Calculated properties

We ran DFT-LDA on defect chalcopyrite mercury gallium telluride and found that its electron effective mass is 0.26 mₑ.
We ran PBE+D3 on AlBAs2 (R3m) and found that its electron effective mass is 0.13 mₑ.
When MgO (Fm-3m) (+0.8% uniaxial strain along [001]) is calculated with LAK, the electron effective mass is 0.37 mₑ.
When 1T-tin(IV) sulfide (+1% biaxial strain in the (0001) plane, other dimensions held) is calculated with PBE+D3(BJ), the electron effective mass is 0.40 mₑ.
We ran DFT (PBE) on half-Heusler HfPtGe (F-43m) (+1.6% uniaxial strain along [001]) (remark: doubtful) and found that its electron effective mass is 1.05 mₑ.
When Al2BP3 (I-4m2) (+0.5% uniaxial strain along [100]) is calculated with optB86b-vdW, the electron effective mass is 0.34 mₑ.
When SnGe4Si (I-4m2) is calculated with LAK, the electron effective mass is 0.05 mₑ.
When Li2CN2 (lithium carbodiimide) (I4/mmm) (+2% uniaxial strain along [001], other dimensions held) is calculated with DFT (r2SCAN), the electron effective mass is 0.70 mₑ.
We ran DFT (PBEsol) on Na4Mg3ZnAs4 (I-42m) and found that its electron effective mass is 0.09 mₑ.
When rock salt strontia (+2.25% biaxial strain in the (001) plane, other dimensions held) is calculated with GLLB-SC, the electron effective mass is 0.59 mₑ. Experiment gives unstrained SrO (Fm-3m) an electron mass of 0.77 m_e (polaron, Hall mobility).
We ran r²SCAN+D4 on InAlPAs (Pmm2) (-1.5% biaxial strain in the (001) plane) and found that its electron effective mass is 0.30 mₑ.
When c-boron nitride (at 4 GPa) is calculated with DFT-LDA, the electron effective mass is 0.38 mₑ.